Simulation summary

rhombohedral Hf2Ta3Pt (R-3m), on the lattice of Hf2V3Pt by HSE06 (remark: without LO-TO splitting) => highest zone-center phonon 327 cm-1